DFT results

Compound & Space group & Case & Theory & Density of states within about 0.4 eV of the Fermi level [states/eV per atom] \\
\hline
tetragonal PtRhMo$_3$W$_3$ & P$\bar{4}$m2, #115 & neutral Pt vacancy, 32 atoms/cell & r2SCAN & 0.951 \\